Computed values

| compound | space group | functional | heat of formation [eV per atom] |
|---|---|---|---|
| GaAl3As2SbP | Pm | PBEsol | -0.33 |